Simulation summary

r²SCAN+rVV10 run on slab model of the antipolar orthorhombic Pbca HfO2 (100) surface (free-standing, 3 cation layers), indices in the a, b, c = 10.0, 5.2, 5.0 Å setting, adsorbate-free (remark: not checked against measurements; it may have no barrier to the lower form; only metastable) finished: mean metal–ligand bond distance ⟨d⟩ in metal layer 1 numbered from the termination with the higher vacuum level = 2.006 Å, mean metal–ligand bond distance ⟨d⟩ in metal layer 2 numbered from the termination with the higher vacuum level = 2.124 Å, mean metal–ligand bond distance ⟨d⟩ in metal layer 3 numbered from the termination with the higher vacuum level = 2.071 Å